First-principles data

In$_{2}$AlPAs$_{2}$ (space group P3m1)
functional: r2SCAN meta-GGA
mean atomic volume: 26 Å³/atom